AM05 run on triclinic In₅GaAs₂P₄ (space group P1) (remark: doubtful: it includes the strain energy of another functional's geometry) finished: energy of mixing from Ga3AsP2 and In3AsP2 in the Cc structure = 8.983 meV/atom